HSE06 hybrid DFT predicts that Co substituting for B in c-boron nitride (charge +1, spin 1/2, about Cs symmetry, nucleus: N with 3 B at 1.52 to 1.57 Å and 1 Co at 1.74 Å, 1.74 Å from the atom with the most spin) has a principal ¹⁴N hyperfine value (smallest in size) of 1.15 MHz, a principal ¹⁴N hyperfine value (middle in size) of 2.63 MHz, a principal ¹⁴N hyperfine value (largest in size) of 22.2 MHz and a core-polarization part of the isotropic ¹⁴N hyperfine coupling of -5.06 MHz. HSE06 hybrid DFT gives Si substituting for Al adjacent to C substituting for N in wurtzite aluminium nitride [No. 186] (charge +1, spin 1/2, about Cs symmetry, nucleus: N with 4 Al at 1.87 to 1.93 Å, 3.07 Å from the atom with the most spin) a principal ¹⁴N hyperfine value (smallest in size) of 3.11 MHz, a principal ¹⁴N hyperfine value (middle in size) of 3.14 MHz, a principal ¹⁴N hyperfine value (largest in size) of 14.0 MHz and a core-polarization part of the isotropic ¹⁴N hyperfine coupling of -3.47 MHz.